{"compound": "amorphous Ti46Ta32Nb22 oxide", "method": "r2SCAN+rVV10", "remark": "a learned potential made the glass", "gravimetric density [g/cc]": 5.345, "elastic modulus [GPa]": 92.290, "mean cation coordination number": 5.475, "mean bond distance [Å]": 1.942, "energy of formation ΔEf [eV atom⁻¹]": -3.083}
{"compound": "amorphous Al76Y24 oxide", "method": "r2SCAN", "remark": "a learned potential made the glass", "static dielectric constant": 11.287}